Calculations on an ordered monolayer of the amine C18H39N (R-NH2 → RNH2*, R = octadecyl) on clean copper (100) surface (packing density 5.26 molecules/nm², 2 per supercell) with optB88-vdW on rev-vdW-DF2 geometries (remark: this kind of calculation missed its lab check; such changes were mostly too negative; noisy by about 0.05 eV; not every molecule is bonded to the surface) yield a work function difference (coated minus uncoated) of -2.17 eV.
Calculations on an ordered monolayer of the carboxylic acid C7H6O2 (R-COOH → RCOO* + ½ H2, R = phenyl) on pristine TiN(100) (packing density 3.74 molecules/nm², 1 per supercell) with optB88-vdW on rev-vdW-DF2 geometries (remark: this kind of calculation missed its lab check; such changes were mostly too negative; noisy by about 0.05 eV) yield a work function difference (coated minus uncoated) of -0.17 eV.
Calculations on an ordered monolayer of the thiol C2H6S (R-SH → RS* + ½ H2, R = ethyl) on clean gold (111) surface (packing density 5.49 molecules/nm², 2 per supercell) with rev-vdW-DF2 (remark: this kind of calculation missed its lab check; without the metal adatoms that real thiolates bind; such changes were mostly too negative; without the herringbone reconstruction) yield a work function difference (coated minus uncoated) of -1.51 eV.
Calculations on an ordered monolayer of the thiol C2H6S (R-SH → RS* + ½ H2, R = ethyl) on clean tungsten (110) surface (packing density 3.54 molecules/nm², 1 per supercell) with rev-vdW-DF2 (remark: this kind of calculation missed its lab check; such changes were mostly too negative) yield a work function difference (coated minus uncoated) of -1.90 eV.